Calculated properties

## ordered Mg$_{0.25}$Cd$_{0.75}$Cu$_{2}$ (P-4m2)
r2SCAN results
electronic DOS in a window of about ±0.4 eV centered on the Fermi energy: 0.350 states/eV per atom
E$_{mix}$ (ref. MgCu$_{2}$ and CdCu$_{2}$, both Fd-3m): -9.662 meV per atom

## CuAu-type NaBi, neutral interstitial O (O$_{\mathrm{i}}$), periodic cell with 32 atoms
WC results
electronic DOS in a window of about ±0.4 eV centered on the Fermi energy: 0.382 states/eV per atom

## ordered ZnS$_{0.5}$Se$_{0.5}$ (R3m), (11-20) surface plane, film thickness 3.9 Å
PW91 results
remark: doubtful: it includes the strain energy of another functional's geometry
γ$_{surf}$: 0.27 J/m^2

## rutile (TiO$_{2}$), Pd-for-Ti substitution (Pd$_{\mathrm{Ti}}$), Pd doping level: 25%
r2SCAN results
calculated max. energy gap near E$_{F}$: 0.604 eV
calculated gap between the highest occupied and lowest unoccupied levels: 0.604 eV
expt.: undoped TiO2 (rutile, P42/mnm): band gap = 3.0 eV (direct)